{"compound": "(0001)-oriented wurtzite AlN between shorted (111)-oriented platinum electrodes", "system": "8 cation planes thick, fcc Pt strained to fit the film, abrupt single-domain model, with 1/3 N removed and 1/3 O added for each outermost cation at its top interface, polarized away from the top interface", "method": "r²SCAN+rVV10", "remark": "not checked against measurements; an electrode reconstructed; an electrode reconstructed in the reference capacitor", "change in electron barrier height at the top interface relative to the stoichiometric interface [eV]": -0.10}
{"compound": "amorphous Ga-Zn oxide (Ga:Zn = 2:1)", "system": "Ga atom (bonded to 4 O; 3.83 Å from the defect) at interstitial H (charge -1; as a hydroxyl; nearest metals Ga at 2.4 Å, Zn at 2.5 Å, Zn at 2.6 Å, Zn at 2.6 Å and Ga at 2.7 Å)", "method": "HSE06 on r²SCAN geometries", "remark": "such values missed their lab check; a learned potential made the glass; metals trap two of the electrons; includes a lasting rearrangement of the glass", "⁷¹Ga NMR quadrupolar coupling parameter C_Q [MHz]": 18.7}